{"formula": "LiBeAl3Si33C36", "sg": "Cm", "xc": "r²SCANh", "density [g/cm³]": 3.20, "energy above competing phases [meV/atom]": 43}
{"formula": "PtIn3", "sg": "Cmcm", "xc": "r2SCAN", "density [g/cm³]": 10.39, "energy above competing phases [meV/atom]": 51, "cohesive energy [eV/atom]": 3.63, "states at Fermi level [per eV per atom]": 0.24}
{"formula": "VTc2Sb", "sg": "Fm-3m", "xc": "r²SCAN+rVV10", "density [g/cm³]": 10.23, "energy above competing phases [meV/atom]": 59, "cohesive energy [eV/atom]": 5.47, "states at Fermi level [per eV per atom]": 0.31}
{"formula": "BaSrNiCu2", "sg": "Cmcm", "xc": "r2SCAN", "density [g/cm³]": 5.39, "energy above competing phases [meV/atom]": 89, "cohesive energy [eV/atom]": 3.21, "states at Fermi level [per eV per atom]": 0.56}
{"formula": "Gd8V7O24", "sg": "P-1", "xc": "r2SCAN", "density [g/cm³]": 7.35, "energy above competing phases [meV/atom]": 28}
{"formula": "ZnSbTe", "sg": "Pnma", "xc": "r2SCAN", "density [g/cm³]": 5.73, "energy above competing phases [meV/atom]": 232, "cohesive energy [eV/atom]": 2.24, "states at Fermi level [per eV per atom]": 0.70}
{"formula": "ZnBeGe2N4", "sg": "I-4", "xc": "r²SCAN+rVV10", "density [g/cm³]": 5.63, "energy above competing phases [meV/atom]": 37, "cohesive energy [eV/atom]": 4.68}
{"formula": "PbHfO4", "sg": "P2/c", "xc": "r2SCAN", "density [g/cm³]": 9.57, "energy above competing phases [meV/atom]": 27, "cohesive energy [eV/atom]": 5.78}
{"formula": "NaGaSe2", "sg": "I-42d", "xc": "r²SCAN+rVV10", "density [g/cm³]": 4.04, "energy above competing phases [meV/atom]": 9, "cohesive energy [eV/atom]": 3.39}
{"formula": "Hf8Cu5Pb2", "sg": "P4/mmm", "xc": "r2SCAN", "density [g/cm³]": 12.22, "energy above competing phases [meV/atom]": 56, "cohesive energy [eV/atom]": 5.19, "states at Fermi level [per eV per atom]": 0.58}
{"formula": "Sr19O18(O2)2", "sg": "P4/mmm", "xc": "r2SCAN", "density [g/cm³]": 4.87, "energy above competing phases [meV/atom]": 53, "cohesive energy [eV/atom]": 5.09, "states at Fermi level [per eV per atom]": 0.12}
{"formula": "Bi3SbSe6", "sg": "P21/m", "xc": "r²SCAN+rVV10", "density [g/cm³]": 6.94, "energy above competing phases [meV/atom]": 24, "cohesive energy [eV/atom]": 3.04}
{"formula": "D024 ZrPd3", "sg": "P63/mmc", "xc": "r2SCAN", "density [g/cm³]": 10.65, "energy above competing phases [meV/atom]": -140, "cohesive energy [eV/atom]": 5.34, "states at Fermi level [per eV per atom]": 0.19}
{"formula": "V2GaAl20", "sg": "Fd-3m", "xc": "r2SCAN", "density [g/cm³]": 3.19, "energy above competing phases [meV/atom]": 35, "cohesive energy [eV/atom]": 3.74, "states at Fermi level [per eV per atom]": 0.37}
{"formula": "hafnium zirconate", "sg": "P-4m2", "xc": "r²SCAN+rVV10", "density [g/cm³]": 8.33, "energy above competing phases [meV/atom]": 32, "cohesive energy [eV/atom]": 7.81}
{"formula": "Pd9Ge2Te6", "sg": "Cm", "xc": "r2SCAN", "density [g/cm³]": 8.43, "cohesive energy [eV/atom]": 3.79, "states at Fermi level [per eV per atom]": 0.376}